Computed values

a mean-field microkinetic model on r2SCAN+rVV10//rev-vdW-DF2 (worse than guessing on published processes) predicts that thermal atomic layer deposition of Cu on Cu(111) using [Cu(Me-amd)]2 followed by (CH₃)₂NNH₂ (doses: 10 Pa for 2 s then 100 Pa for 10 s, with 5 s purges, Me-amd: N,N'-dimethylacetamidinate) (remark: this model missed its lab check; the precursor already loosens a ligand as it lands; the model has no sink for the precursor's carbon, so any that stays limits growth; unlimited, CVD-like growth from an endless supply of gas, with solid C favoured) has a net number of Cu atoms deposited per unit area per cycle at 400 °C of 240000 atoms/nm².